Simulation summary

[SG4] Sr2Pt3Zn6 (space group P-62m, #189) (remark: doubtful: it includes the strain energy of another functional's geometry): formation energy per atom = -0.40 eV atom⁻¹
[r2SCAN+rVV10] W2O3Br4 (space group C2/m, #12): formation energy per atom = -1.50 eV atom⁻¹
[DFT-PBEsol] Mg3Sc4Al (space group P4/mmm, #123): formation energy per atom = -0.14 eV atom⁻¹
[DFT-r2SCAN] Cr4Fe8Al3Ga (space group P-43m, #215): formation energy per atom = 0.04 eV atom⁻¹